DFT results

With PBEsol on HSE06 geometries, we obtain for Nb(Hf)-S(O) in monoclinic hafnium dioxide (charge 0, spin 1/2, on the O site with 3 Hf at a mean 2.08 Å, about C1 symmetry, nucleus: Hf with 6 O at 2.04 to 2.34 Å and 1 S at 2.38 Å, 4.41 Å from the atom with the most spin) a net spin on the atom (in its Voronoi cell) of 0.010 electrons.

Calculations on the point defect Rh(i) in diamond cubic silicon [Fd-3m, cubic] (charge +1, spin 1, about Td symmetry, nucleus: Rh with 10 Si at 2.45 to 2.75 Å, part of the defect and with the most spin) with PBEsol on HSE06 geometries (remark: not a gapped ground state in this method) yield a net spin on the atom (in its Voronoi cell) of 0.385 electrons.

Calculations on the point defect Ta(i) in 4H-silicon carbide [P63mc, hexagonal] (4H polytype, charge +2, spin 1/2, about Cs symmetry, nucleus: C with 4 Si at 1.84 to 1.89 Å, 3.96 Å from the atom with the most spin, mean of 2 alike) with r2SCAN on HSE06 geometries yield a net spin on the atom (in its Voronoi cell) of 0.014 electrons.